Cd5SSe4 (R3m) by PBEsol → elastic constant C13 38.61 GPa, elastic constant C33 85.95 GPa, elastic constant C44 13.52 GPa, Poisson's ratio (Hill average) 0.367, longitudinal speed of sound in a polycrystal 3.698 km/s, transverse speed of sound in a polycrystal 1.694 km/s
ScInN2 (R-3m, no. 166) by PBE → elastic constant C13 88.81 GPa, elastic constant C33 339.5 GPa, elastic constant C44 76.82 GPa
Al2PAs (R3m, no. 160) by PBEsol → elastic constant C13 42.18 GPa, elastic constant C33 153.4 GPa, elastic constant C44 37.41 GPa, Poisson's ratio (Hill average) 0.273, Vickers hardness (empirical estimate) 6.415 GPa, longitudinal speed of sound in a polycrystal 6.659 km/s
MgZn2Se3 (P3m1) by PBEsol → elastic constant C13 36.78 GPa, elastic constant C33 103.8 GPa, elastic constant C44 17.81 GPa, Poisson's ratio (Hill average) 0.330, longitudinal speed of sound in a polycrystal 4.377 km/s, transverse speed of sound in a polycrystal 2.203 km/s
Al3P2As (P3m1, no. 156) by PBEsol+D3(BJ) → elastic constant C13 47.84 GPa, elastic constant C33 162.4 GPa, elastic constant C44 38.00 GPa, Poisson's ratio (Hill average) 0.284, Vickers hardness (empirical estimate) 6.546 GPa, longitudinal speed of sound in a polycrystal 7.045 km/s
tetragonal NbRu by r2SCAN → elastic constant C13 200.9 GPa, elastic constant C33 347.4 GPa, elastic constant C44 51.45 GPa, Poisson's ratio (Hill average) 0.389, longitudinal speed of sound in a polycrystal 5.695 km/s, transverse speed of sound in a polycrystal 2.431 km/s
rhombohedral perovskite RbGeI3 by PBEsol → elastic constant C13 10.65 GPa, elastic constant C33 20.25 GPa, elastic constant C44 10.50 GPa, Poisson's ratio (Hill average) 0.254, longitudinal speed of sound in a polycrystal 2.520 km/s, transverse speed of sound in a polycrystal 1.448 km/s
LiSb (P4/mmm, no. 123) by vdW-DF → elastic constant C13 18.62 GPa, elastic constant C33 56.29 GPa, elastic constant C44 4.84 GPa, Poisson's ratio (Hill average) 0.363, longitudinal speed of sound in a polycrystal 3.364 km/s, transverse speed of sound in a polycrystal 1.561 km/s
Mg2SbI (R3m, no. 160) by PBE+D3(BJ) → elastic constant C13 9.28 GPa, elastic constant C33 26.31 GPa, elastic constant C44 7.20 GPa
Zn5HgS6 (P3m1) by LDA → elastic constant C13 52.72 GPa, elastic constant C33 159.1 GPa, elastic constant C44 26.79 GPa, Poisson's ratio (Hill average) 0.328, longitudinal speed of sound in a polycrystal 4.932 km/s, transverse speed of sound in a polycrystal 2.498 km/s
AlB2-type VB2 by PBE → elastic constant C13 125.4 GPa, elastic constant C33 481.3 GPa, elastic constant C44 223.1 GPa, Poisson's ratio (Hill average) 0.170, longitudinal speed of sound in a polycrystal 10.87 km/s, transverse speed of sound in a polycrystal 6.858 km/s
TlAlPAs (R3m, no. 160) by PBEsol+D3 → elastic constant C13 36.07 GPa, elastic constant C33 119.0 GPa, elastic constant C44 26.04 GPa, Poisson's ratio (Hill average) 0.295, longitudinal speed of sound in a polycrystal 4.323 km/s, transverse speed of sound in a polycrystal 2.330 km/s